r2SCAN gives ZnAg₂Ca₂Sr in C2/m a mean bond length at the Ca site for 8-fold coordination of 3.237 angstrom and a mean bond length at the Sr site for 8-fold coordination of 3.276 angstrom.
r2SCAN predicts that Zn₂Ag₄CaSr₅ in C2/m has a mean bond length at the Ca site for 8-fold coordination of 3.279 angstrom and a mean bond length at the Sr site for 8-fold coordination of 3.356 angstrom.
PBEsol predicts that Bi₆Ca₃Sr in C2 has a mean bond length at the Ca site for 8-fold coordination of 3.395 angstrom and a mean bond length at the Sr site for 8-fold coordination of 3.461 angstrom.